First-principles data

Crystal; Space group; Functional; Result
actinium nickel neptunium oxide Ac₂NiNpO₈; P1̄; r2SCAN+U shifted to the HSE06 gap; "refractive index n (λ → ∞) 2.22; optical permittivity ε_opt 4.92; real part of the complex refractive index at 589 nm 2.34; birefringence Δn at long wavelengths 0.296; birefringence (λ = 589 nm) 0.339; photon energy at which the direct absorption coefficient reaches 1 μm⁻¹ 2.61 eV"
LaMgAl intermetallic; P6₃/mmc; r²SCAN; "abs. cross section per particle volume (small sphere in water, 400–700 nm) 14 μm²/μm³; abs. cross section per particle volume (small sphere in water, 700–1350 nm) 3.3 μm²/μm³"
CaP; P-62m; r²SCAN; enthalpy of formation -1.28 eV per atom
Ba₃RhAu intermetallic; P2₁/m; r²SCAN; "average Bader charge of Ba 0.96 e; average Bader charge of Rh -1.25 e; average Bader charge of Au -1.65 e"
strontium lanthanum selenide Sr₂LaSe₃; C2/m; r2SCAN+rVV10; "Sr 4d projected DOS at the Fermi level (states/eV per Sr atom) 0.35; La 5d projected DOS at the Fermi level (states/eV per La atom) 1.04; La 4f projected DOS at the Fermi level (states/eV per La atom) 0.15; Se 4p projected DOS at the Fermi level (states/eV per Se atom) 0.047"
RhPt2Au; P4mm; r²SCAN; "absolute value of the spin moment μ_S at the Rh site (SOC included) 0.97 μ_B; total spin moment (SOC included) 1.55 μB per formula unit"
calcium palladium gallium germanide Ca₂Pd₄GaGe₃; P4̄m2; r²SCAN; (ρλ)_max (worst transport axis) 22.2 ×10⁻¹⁶ Ω m²
potassium calcium ruthenium oxide K₃Ca₂RuO₆; C2/m; r2SCAN shifted to the HSE06 gap; "photon energy at which the direct absorption coefficient reaches 1 μm⁻¹ 3.18 eV; calculated absorption onset energy minus bandgap 0.09 eV; photon energy at which the direct absorption coefficient reaches 10 μm⁻¹ 3.26 eV; direct optical absorption coefficient α at λ = 589 nm 0.00 per μm; ideal solar cell efficiency for a 0.5 μm thick absorber with direct absorption only 1.9 %"
HAsTeO5; P21/c; r2SCAN+rVV10; "occupation n_5s per Te atom 1.5; barycentre of the filled part of the Te 5s band referenced to the valence band edge E_v -8.14 eV; occupation n_5p per Te atom 1.8; barycentre of the filled part of the Te 5p band referenced to the valence band edge E_v -4.79 eV; occupation n_2p per O atom 5.0; barycentre of the filled part of the O 2p band referenced to the valence band edge E_v -2.99 eV"
La2RhPd; C2/m; r²SCAN; "interband part of Im ε(ω) at a photon energy of 3 eV 15; interband part of Im ε(ω) at a photon energy of 5 eV 8.2"
NbRh₅Zn₄ intermetallic; P4/mmm; r²SCAN; "Rh–Zn nearest-neighbor distance 2.57 angstrom; Nb–Rh nearest-neighbor distance 2.66 angstrom"
strontium chromium oxide Sr₂CrO₄; P2₁/c; r2SCAN+U; "Cr–O nearest-neighbor distance 1.73 angstrom; Sr–O nearest-neighbor distance 2.41 angstrom"